1. RbTl2IrBr6 [Pmmn]: r²SCAN+rVV10 calculated band gap 1.83 eV
2. monoclinic ScO$_{2}$ [No. 12]: DFT-r2SCAN distance to the next valence band 0.00 eV
3. V(NH3)3F3 [P21/c]: DFT-HSE06 calculated least direct gap 3.58 eV
4. tetragonal CuRuO$_{4}$ [No. 88]: r²SCAN+U+rVV10 quadrupole coupling size (Ru) 51.4 MHz, highest NQR line (Ru) 15.4 MHz, field gradient Vzz (O) 7.86 ×10²¹ V/m², field gradient's asymmetry (O) 0.22, quadrupole coupling size (O) 4.87 MHz, highest NQR line (O) 1.45 MHz
5. rhombohedral K$_{2}$Na$_{2}$HgP$_{2}$ [No. 166]: r²SCAN+rVV10 formation energy -0.44 eV per atom
6. orthorhombic SrCu$_{2}$Au$_{10}$ [No. 69]: DFT-r2SCAN reflectance (450 nm) 49 %, reflectance (550 nm) 59 %, reflectance (633 nm) 69 %, reflectance (650 nm) 71 %
7. tetragonal Pt$_{2}$Ag$_{2}$B [No. 127]: DFT-r2SCAN field gradient Vzz (Ag) 9.48 ×10²¹ V/m², field gradient's asymmetry (Ag) 0.72, field gradient Vzz (B) 2.84 ×10²¹ V/m², field gradient's asymmetry (B) 0.00, quadrupole coupling size (B) 2.79 MHz, highest NQR line (B) 1.39 MHz
8. tetragonal HfZrNi$_{2}$Cu$_{2}$In$_{2}$ [No. 115]: DFT-r2SCAN (remark: metallic, and in good metals electrons carry most of the heat) bulk over shear modulus 2.46, longitudinal sound speed 4.77 km/s, transverse sound speed 2.45 km/s, mean sound speed 2.74 km/s, Debye temperature 326 K, minimum lattice thermal conductivity 0.86 W/(m K)
9. monoclinic FeZnSb$_{6}$ [No. 12]: r²SCAN+rVV10 states at Fermi level with spin-orbit coupling 0.48 per eV per atom
10. triclinic ZnP$_{4}$O$_{11}$ [No. 2]: DFT-r2SCAN electron mass (at 15° from [011]) 0.54 m_e, electron mass (across that direction) 0.53 m_e
11. Sc2Mg2Zn [I4/mmm]: DFT-r2SCAN electrons per atom (filled shells, Sc 3d) 2.1, band centre from the Fermi level (filled shells, Sc 3d) -1.32 eV, electrons per atom (filled shells, Zn 3d) 9.9, band centre from the Fermi level (filled shells, Zn 3d) -7.37 eV
12. tetragonal Zr$_{3}$Ru$_{2}$In [No. 123]: DFT-r2SCAN mean Bader basin volume (Zr) 14.7 Å³, mean Bader basin volume (Ru) 21.8 Å³, mean Bader basin volume (In) 26.2 Å³